{"formula": "CuBTe2", "sg": "I-42d", "xc": "DFT-r2SCAN", "net moment [μB/atom]": 0.00}
{"formula": "tetragonal YCoN", "sg": "P4_2/mmc", "case": "(102) slab", "xc": "DFT-r2SCAN", "work function [eV]": 3.48}